r²SCAN+rVV10 run on CH3I [#62] finished: formation energy per atom = -0.10 eV per atom
r²SCAN+rVV10 run on Li4AgI5 [R3m] finished: average volume per atom = 28.4 Å³/atom
r²SCAN run on Na3BiV2O8 [P-3] finished: magnetic moment = 0.00 μ_B/atom
HSE06 run on Fe1 K1 O4 P1 [#82] finished: computed energy gap = 4.01 eV
r²SCAN+rVV10 run on LiCaAlN2 [P21/c] finished: computed energy gap = 3.24 eV
r²SCAN+U run on InTaO3 [R-3] finished: computed smallest direct band-gap energy E_g,dir = 1.98 eV
r²SCAN run on L12 Pt3Ga [Pm-3m] finished: bulk modulus = 240 GPa
HSEsol run on CaY2Se4 [P2/m] finished: computed smallest direct band-gap energy E_g,dir = 1.85 eV, mass per unit volume = 4.59 g/cm^3; vs lab value: CaY2Se4 (Yb3Se4 type): density = 4.47 g/cm³ (X-ray)
r²SCAN+rVV10 run on FeI3 [P63/mcm] finished: mass per unit volume = 5.22 g/cm^3, cohesive energy = 2.57 eV per atom
r²SCAN+U run on Ba5 F29 Ni5 [#1] (remark: the magnetic order is undecided) finished: magnetic moment = 0.03 μ_B/atom
HSE06 run on ordered CrI1.5Cl1.5 [#1] finished: computed smallest direct band-gap energy E_g,dir = 2.27 eV
HSEsol run on Cs1 Ga2 Na1 Te4 [#97] finished: average volume per atom = 32.6 Å³/atom